First-principles data

Q: What does r2SCAN meta-GGA give for an O atom (of a hydroxyl; neighbours Zn at 1.95 Å (which has 4 O), In at 2.11 Å (6 O), In at 2.41 Å (6 O); H at 0.979 Å; 0.98 Å from the defect) at interstitial H (charge +1; as a hydroxyl; nearest metals Zn at 2.3 Å, Zn at 2.5 Å, In at 2.5 Å, In at 2.6 Å and In at 2.8 Å) in a-InGaZnO4 (remark: such values missed their lab check; a learned potential made the glass)?
A: The ¹⁷O quadrupole coupling constant (C_Q) is -4.90 MHz and the asymmetry ηQ of the quadrupole coupling tensor is 0.33.